[LDA] anatase TiO2:Pb,H (1 Pb replacing Ti, 2 interstitial H, 8-formula-unit cell), lowest-energy config. found, stress = 0, SG P2, ideal anatase axes, a ≤ b, single domain, const. strain, T = 0 K (remark: the same calculation in r2SCAN+rVV10 missed its lab check): effective dielectric constant along the b axis over a ±1 MV/cm field range = 34.5, induced polarization along b at 1 MV/cm (stiffer sense) = 2.94 μC/cm², stored energy density at 1 MV/cm along the b axis for the stiffer field polarity = 1.46 J/cm³, ΔP_b from 0 to 1 MV/cm (E ∥ b, softer sense) = 2.99 μC/cm², ESD at 1 MV/cm along b (softer bias polarity) = 1.50 J/cm³